Calculated properties

- TiZn3 (P4/mmm): GGA-PBEsol phonon-limited resistivity at 300 K 12.0 μΩ cm
- Al2Ag2SSe3 (C2, no. 5), under uniaxial strain of +3.6% in the [100] direction, other dimensions fixed: r²SCAN energy relative to the unstrained cell 8.112 meV/atom, uniaxial stress, positive in tension 2.999 GPa